{"formula": "ZnGeO2", "sg": "C2/m", "xc": "rev-vdW-DF2", "V/N [Å³/atom]": 12.0}
{"formula": "YGaN2", "sg": "P3m1", "xc": "DFT-PBEsol", "Debye temperature from elastic constants [K]": 370.8}
{"formula": "ordered W0.75Mo0.25Te2", "sg": "Pm", "xc": "MS2", "mean density of states in a window of roughly ±0.4 eV centred on EF [states/eV per atom]": 0.297}
{"formula": "PbTiO3", "sg": "Amm2", "xc": "PBE0", "calculated Eg (direct) [eV]": 4.208}